DFT results

HSE06+D3(BJ) predicts that a selenium vacancy with an added hydrogen atom near the interface of amorphous Al2O3 on monolayer WSe2 (1.6 Å into the monolayer WSe2 from interface 1) (remark: one site in one model; one charge is only metastable; the glass itself may hold the carrier; includes a wider rearrangement of the stack; this method missed its lab check) has a transition level above valence band of monolayer WSe2 (-1/-2) of 2.00 eV.